First-principles data

optB88-vdW on rev-vdW-DF2 geometries gives an ordered monolayer of the carboxylic acid C7HF5O2 (R-COOH → RCOO* + H*, R = pentafluorophenyl, H* on a surface anion) on bare m-WO₃(001) surface (remark: this kind of calculation missed its lab check; at one density or more, protons moved, so the layer isn't quite the equation's product) a coverage Γ with the lowest energy per adsorbed molecule (1.84 or 3.69) of 3.69 molecules/nm².
PBEsol (partly with r2SCAN force constants) + T-matrix predicts that Nb on In's site in zinc-blende InP (space group F-43m) (charge +2) (remark: not checked against measurements; the defect's scattering is probably a little low; a charged defect's resonance can depend on the cell's size; from a small supercell, whose images affect the defect strongly) has a minimum resonant phonon-scattering frequency, sharp or broad, from the phase shifts δ(ω) of 2.2 THz.
rev-vdW-DF2 on r2SCAN+rVV10 geometries predicts that the reaction Si-Si + HCl → Si-Cl + H-Si of one molecule with one Si-Si bond in non-crystalline SiOₓ of composition x = 1.5 (Si₄₄O₆₆ cell) (at one 2.31 Å bond picked as typical, with the attacked Si bonded to 1 O and 3 Si, and the leaving Si to 3 O and 1 Si at angles of 105°, 111° and 116° to the bond) (remark: barely checked against measurements; the glass is a bond-switching model; other bonds change too; probably about 0.2 eV too low, to judge by coupled cluster on molecules) has an ETS (vs. free gas + empty glass) of 1.49 eV and a barrier height from the molecule's lowest-energy configuration adjacent to the bond of 1.74 eV.
r2SCAN+rVV10//rev-vdW-DF2 gives the reaction Ni(CH2CHCH2)(Cp)* → Ni(cyclo[CCHCHCHCH])(CH2CHCH2)* + H* on Si-terminated NiSi2(111) precovered with 15.6 Ni per nm² (1.15 nm² cell) (remark: the same calculation in rev-vdW-DF2 missed its lab check on clean surfaces' barriers; it binds differently on the clean surface) a transition-state energy relative to that on the clean surface, both referenced to the gas phase of -0.94 eV.
rev-vdW-DF2 predicts that an ordered monolayer of the carboxylic acid C8H8O2 (R-COOH → RCOO* + ½ H2, R = benzyl) on clean copper (100) surface (5.26 molecules per nm², 2 per cell) (remark: not checked against measurements) has an average reaction energy per adsorbate (uncoated surface and gas as reference, negative = favourable) of -1.13 eV, a reaction energy per unit area relative to the uncoated surface and gas-phase molecules (negative = favorable) of -5.9 eV/nm² and a substrate workfunction (WF) before SAM deposition of 4.81 eV.
RPBE on rescaled rev-vdW-DF2 geometries predicts that interstitial N beneath the Al-terminated (110) surface of γ-TiAl (indices of the four-atom cell, the most weakly bound atom of an adsorbed layer of 4.4 N atoms/nm² (3 per cell), with the others left on the surface, most stable site 2.15 to 5 Å deep) (remark: the same calculation in rev-vdW-DF2 missed its lab check on pure metals) has an energy with respect to surface-adsorbed N of -0.82 eV.
LAK on r2SCAN geometries gives a Zn atom (bonded to 4 O; 3.91 Å from the defect) at interstitial H (charge +1; as a hydroxyl; nearest metals Zn at 2.3 Å, Zn at 2.4 Å, Zn at 2.5 Å, Zn at 2.6 Å and Zn at 3.1 Å) in a-InZnO (In:Zn = 1:5) (remark: such values missed their lab check; a learned potential made the glass) a nuclear quadrupole coupling constant C_Q of ⁶⁷Zn of -19.3 MHz.
optB88-vdW//rev-vdW-DF2 gives SiH3N(CH3)2 adsorbed on Si-terminated Mo3Si(110) precovered with 8.9 Cl per nm² (1.35 nm² cell) (remark: the same calculation in rev-vdW-DF2 missed its lab check on clean surfaces) an adsorption energy E_ads (negative = bound) of -0.54 eV.
B3LYP-D4/C-PCM predicts that the aqueous oxidation of the Si-Si bond of SiF3-SiH2PH2 (a cluster model of phosphorus-doped silicon) by H2O2 (3 further explicit waters, etchant at 1 mol/L, multistep oxidation) (remark: this method missed its lab check) has a Gibbs energy change at 25 °C on going from the structure at the foot of the ωB97M-V barrier to the one at its top of 41.4 kJ mol⁻¹.
r2SCAN + harmonic transition-state theory predicts that C diffusing interstitially in Al₂Pt (space group Fm3̄m) (at rest C takes a site of Pt and pushes that atom out, under 1 bar each of CH4 and H2, as if the solution stayed dilute and no compound formed) (remark: not checked against measurements; the lowest interstitial has a host atom off its site, which may take a high barrier to reach; in the undisturbed crystal it would dissolve less, bind to vacancies more strongly and perhaps move faster) has a log10 permeability in atoms/(m·s) at 100 °C of -35.4, a log10 permeability in atoms/(m·s) at 400 °C of -7.0 and a log10 permeability in atoms/(m·s) at 800 °C of 6.4.
DFT-HSE06 predicts that W on Hf's site next to a vacancy of O in monoclinic HfO2 (space group P21/c) (charge -1, spin 3/2, on the O site with 3 Hf at a mean 2.08 Å, about C1 symmetry, nucleus: O with 1 W at 2.02 Å and 2 Hf at 2.02 to 2.09 Å, 2.02 Å from the atom with the most spin) has an isotropic ¹⁷O hyperfine constant A_iso of 1.43 MHz, an anisotropic ¹⁷O hyperfine coupling constant b (A∥ = a + 2b) of 1.96 MHz, an eQV_zz/h at the ¹⁷O nucleus of -1.89 MHz, an electric field gradient asymmetry parameter of 0.42, a spin density integrated over the atom's Voronoi cell of 0.119 electrons and a local s-channel spin population (PAW-sphere projection) of -0.001 electrons.
DFT-HSE06 predicts that the S interstitial in GaAs (in the lowest form on its migration path) (remark: the same calculation in r2SCAN missed its lab check) has a defect relaxation volume for q = 0 of 23.1 Å^3.
r2SCAN+rVV10 gives the band of the umbrella of CH3 bonded to three Ru (one mode per cell) at the reacting site after the step InMe3 → InMe2* + Me* on pristine Ru(0001) (1.0 nm² cell) (remark: such values missed their lab check in r2SCAN+rVV10; the product may have lower forms) a harmonic frequency of 1184 cm^-1 and an ω_harm (D in place of H) of 890 cm^-1.
TASK predicts that V_O near the interface of an amorphous Al₂O₃ layer on bixbyite In₂O₃(001) (4.0 Å into the amorphous Al2O3 from interface 1, at a site bonded to 3 Al) (remark: one site in one model; a metastable level in HSE06; the same calculation in HSE06 missed its lab check) has a charge-transition level (+1/0) above the valence band edge of bixbyite In₂O₃ of 2.67 eV.
DFT-r2SCAN gives a Ca–Si defect pair (Ca(Ga)–Si(Ga)) in GaN (net spin 1 μB at charge +1 and 0 μB at charge 0) (remark: one charge would lose its carrier to a band; such values missed their lab check) an effective phonon energy ħΩ in charge state +1, along the +1/0 configuration coordinate of 20 meV, a reorganisation energy λ for q = 0, starting at the q = +1 equilibrium geometry of 0.25 eV, a Huang–Rhys factor in charge state 0, starting from the geometry of charge state +1 of 4.9, an effective phonon energy ħΩ in charge state 0, along the +1/0 configuration coordinate of 32 meV and a photoluminescence linewidth at 0 K for recombination of a conduction-band electron with the defect in charge state +1 of 0.32 eV.
DFT-r2SCAN gives extra N atom at an interstitial site near the amorphous HfO₂/amorphous InGaZn₄O₇ interface (0.6 Å into the amorphous HfO2 from interface 2, bonded to 3 O at charge +5, bonded to 1 Hf + 1 In + 1 O + 1 Zn at charge -1) (remark: one site in one model; shallow levels aren't counted; includes a wider rearrangement of the stack; its depth differs with its charge) an equilibrium charge state for EF = E_VBM of a-InGaZn₄O₇ of 5 e and a defect charge state with the Fermi level at the conduction band edge of amorphous InGaZn₄O₇ of 2 e.
r2SCAN+rVV10 predicts that a gain peak (mostly the N-H stretch of weakly hydrogen-bonded NH bonded to two Si) in the infrared difference spectrum (after less before, reacting groups only, field normal to the surface, 20 cm-1 line width) of the step N-H* + SiCl4 → N-SiCl3* + HCl on β-Si3N4(0001) with 6.0 NH2 and 6.0 NH per nm² (1.5 nm² cell) (remark: not checked against measurements; the product may have lower forms) has a per-cell gain in infrared absorption intensity, given as that of one equally tall line of 11 km/mol.
DD-PBE0 on HSE06 geometries predicts that Al on Mg's site next to Ti on Mg's site in MgO (space group Fm-3m) (charge +1, spin 1, about C2v symmetry, nucleus: Ti with 6 O at 2.14 to 2.17 Å, part of the defect and with the most spin) (remark: not checked against measurements) has a quadrupole coupling constant eQV_zz/h for titanium-47 of -32.6 MHz.
DFT-r2SCAN predicts that interstitial H in amorphous In-W oxide (In:W = 5:1) (165-atom sample no. 1, Fermi level at the conduction band minimum, against ½H2) (remark: a learned potential made the glass; not checked against measurements; includes a lasting rearrangement of the glass) has a ΔEf of OH adjacent to two trapped electrons at its lowest-energy site (q = -1) of -0.47 eV.
r2SCAN with HSE06 band edges predicts that Al-site Sr in ordered In₀.₂₅Al₀.₇₅P (space group P4̄3m) (an ordered alloy) (remark: such peaks were too low in GaN; this method missed its lab check on levels) has an emission maximum assuming radiative electron capture by a center of charge 0 of 1.36 eV.
optB88-vdW//rev-vdW-DF2 gives the reaction Zr(cyclo[CCHCHCHCH])(CH3)2(Cp)* → Zr(CH3)2(Cp)* + cyclo[CCHCHCHCH]* on Al-terminated D023-ZrAl3(110) (remark: the same calculation in rev-vdW-DF2 missed its lab check; no saddle was found on the path) a barrier along the proposed path, relative to the adsorbed reactant of 0.28 eV.
binary-encounter-Bethe (BEB) theory on Hartree-Fock orbitals with an ωB97M-V threshold predicts that gaseous FeOF (name: fluorooxoiron) (remark: not checked against measurements; its ionization threshold is unsure; a ground state's spin is unsure) has an energy of the electron-impact ionisation cross-section maximum of 104 eV.
r2SCAN with a full core hole predicts that an O atom (neighbours Ga at 1.81 Å (which has 4 O), Ga at 1.91 Å (5 O), Zn at 1.99 Å (4 O)) in amorphous Ga-Zn oxide (Ga:Zn = 2:1) (defect-free, quenched sample 4, 1 eV broadening, energy scale calibrated to ZnO's measured peak) (remark: such values missed their lab check; a learned potential made the glass) has an O K-edge absorption onset at a cross section of 0.25 Mb of 532.52 eV, a normalized first moment of the O K-edge XAS spectrum over 528–548 eV of 538.91 eV, an energy position of peak 1 of 4 in the O K-edge X-ray absorption near-edge structure of 534.4 eV, an O K-edge XAS peak position (peak 2 of 4) of 535.8 eV, an O K-edge photoabsorption peak location (no. 3 of 4) of 538.1 eV and an oxygen K-edge absorption peak energy (4th of 4 peaks) of 543.7 eV.
r2SCAN+rVV10 gives antipolar orthorhombic (Pbca) HfO2 with Ce on 12.5% of the cation sites (clamped to the polar phase's (111) plane at -2% biaxial strain, in its own lowest orientation, one quasi-random Hf28Ce4O64 cell) (remark: not checked against measurements) a short lattice constant of the pseudocubic cell of 5.025 Å, a second-longest pseudocubic lattice parameter of 5.077 Å and a maximum pseudocubic lattice parameter of 5.220 Å.